Simulation summary

## amorphous Al₂O₃ with 7.2 OH/nm², MoO2Cl2 adsorbed on a full inhibitor layer of 1-octanethiol (bound by OctSH + OH* → C8H17S* + H2O; 4.5 per nm²), surface cell area 1.11 nm², p = 10 Pa
transition-state theory on HSE06-D3(BJ)//r2SCAN+rVV10 results
remark: not checked against measurements; one patch of a glass that a learned potential made; the slab has a lower form; with estimated vibrations
log10 of the fractional coverage of physisorbed or chemisorbed intact molecules in equilibrium with the gas at 400 °C, not counting reactions: -10.0

## bare Mo(110), MoCl5 adsorbed on a full inhibitor layer of butylphosphonic acid (bound by BuPO3H2 → PC4H10O3* + ½ H2; 5.9 per nm²), 1.54 nm² cell, gas at 10 Pa
transition-state theory on r2SCAN+rVV10 results
remark: not checked against measurements; each molecule is taken to wait as the bound ion; the adsorbed precursor is ionized, so this holds only at about one per cell; with estimated vibrations
log10 of the fractional coverage of physisorbed or chemisorbed intact molecules in equilibrium with the gas at 400 °C, not counting reactions: -1.5

## amorphous SiO₂ with 4.1 OH/nm², bis(2,4-dimethylpentadienyl)ruthenium adsorbed on a full inhibitor layer of bis(dimethylamino)dimethylsilane (bound by SiMe2(NMe2)2 + H* → SiC4H12N* + C2H7N; 2.1 per nm²), less one molecule per cell,, surface cell area 1.45 nm², p = 10 Pa
transition-state theory on ωB97M-V//r2SCAN+rVV10 results
remark: not checked against measurements; one patch of a glass that a learned potential made; the reference layer relaxed to a lower form; the slab has a lower form; with estimated vibrations
log10 of the fractional coverage of physisorbed or chemisorbed intact molecules in equilibrium with the gas at 250 °C, not counting reactions: -7.4

## bare Ru(0001), bis(ethylcyclopentadienyl)ruthenium adsorbed on a full inhibitor layer of benzaldehyde (bound by benzaldehyde → C7H5O* + ½ H2; 2.5 per nm²), 1.57 nm² cell, gas at 10 Pa
transition-state theory on r2SCAN+rVV10 results
remark: not checked against measurements; with estimated vibrations
log10 of the fractional coverage of physisorbed or chemisorbed intact molecules in equilibrium with the gas at 250 °C, not counting reactions: -5.3

## clean TiN(100) surface, bis(ethylbenzene)molybdenum adsorbed on a full inhibitor layer of pyridine (bound by pyridine → C5H4N* + ½ H2; 4.5 per nm²), surface cell area 1.78 nm², p = 10 Pa
transition-state theory on optB88-vdW//r2SCAN+rVV10 results
remark: not checked against measurements; a structure isn't fully relaxed; its electronic state is in doubt; with estimated vibrations
log10 of the fractional coverage of physisorbed or chemisorbed intact molecules in equilibrium with the gas at 250 °C, not counting reactions: -7.0

## bare amorphous HfO2, MoO2Cl2 adsorbed, 1.19 nm² cell, gas at 10 Pa
transition-state theory on HSE06-D3(BJ)//r2SCAN+rVV10 results
remark: not checked against measurements; one patch of a glass that a learned potential made
log10 of the fractional coverage of physisorbed or chemisorbed intact molecules in equilibrium with the gas at 250 °C, not counting reactions: 0.0

## wz-CoO(0001) with 5.7 bridging OH nm⁻², as a model of the native oxide on cobalt, acetic acid adsorbed, surface cell area 1.40 nm², p = 10 Pa
transition-state theory on r2SCAN+rVV10 results
remark: not checked against measurements
log10 of the fractional coverage of physisorbed or chemisorbed intact molecules in equilibrium with the gas at 250 °C, not counting reactions: -5.6

## clean copper (111) surface, tricarbonyl(trimethylenemethane)ruthenium adsorbed on a full inhibitor layer of butanethiol (bound by BuSH → C4H9S* + ½ H2; 6.1 per nm²), surface cell area 1.48 nm², p = 10 Pa
transition-state theory on optB88-vdW//r2SCAN+rVV10 results
remark: not checked against measurements; with estimated vibrations
log10 of the fractional coverage of physisorbed or chemisorbed intact molecules in equilibrium with the gas at 250 °C, not counting reactions: -10.3